Calculations on K3ClBr2 (P-3m1, No. 164) with LDA yield a formation energy from the elements of -2.19 eV/atom. Calculations on Ag2Pb2BrCl5 (Cm, No. 8) with HSE06 yield a Γ-point frequency of the computational cell's topmost phonon branch of 210.4 1/cm and an energy of mixing ΔE_mix (reference states: AgPbBr3 and AgPbCl3, both in space group Pm) of 0.792 meV/atom.